With r²SCAN+rVV10, we obtain for the band of the Si-O stretch of OH bonded to Hf and Si (one mode per cell) at the reacting site before the step O-HfCl3* + HCOOH → O-HfCl2(O2CH)* + HCl (earlier: HfCl4 binds at O-H and loses Cl as HCl) on α-cristobalite SiO2(101) with a single-silanol density of 4.9 nm⁻² (1.6 nm² cell) an average interatomic distance in the bonds that stretch of 1.675 angstrom and a Cartesian interatomic force constant along the bond of 18.7 eV/Å².